DFT results

* monoclinic zirconia in No. 14, C–Cl complex (C_O–Cl_O), charge 0, spin 1/2, on the O site with 4 Zr at a mean 2.21 Å and the O site with 3 Zr at a mean 2.09 Å, about C1 symmetry, nucleus: Zr with 6 O at 2.09 to 2.23 Å, 1 C at 2.27 Å and 1 Cl at 3.24 Å, 2.27 Å from the atom with the most spin: DFT-HSE06 (remark: this charge is never the stable one; the isotropic part lacks core polarization) axial ⁹¹Zr hyperfine coupling b (A∥ = a + 2b) -1.24 MHz